At the HISS level, an O vacancy with 2 N in place of 2 O beside it near the interface of amorphous Al2O3 on amorphous InGaZnO4 (0.6 Å into the amorphous Al2O3 from interface 1) (remark: one site in one model; shallow levels aren't counted; a nearby site is lower; a lower state of another sort isn't counted; the defect moves or rebonds away from this site; includes a wider rearrangement of the stack) shows a preferred charge state for a Fermi level at the valence band top of amorphous InGaZnO4 of 4 e and a thermodynamically stable charge state for EF at the a-InGaZnO4 CBM of 0.00 e.
At the TASK level, an O vacancy with 2 N replacing 2 neighboring O near the a-SiO2/a-InGaZnO4 interface (model 2) (1.3 Å into the amorphous InGaZnO4 from interface 2) (remark: one site in one model; shallow levels aren't counted; a nearby site is lower; a lower state of another sort isn't counted; the defect moves or rebonds away from this site; includes a wider rearrangement of the stack) shows a preferred charge state for a Fermi level at the valence band top of amorphous InGaZnO4 of 4 e and a thermodynamically stable charge state for EF at the a-InGaZnO4 CBM of 0.00 e.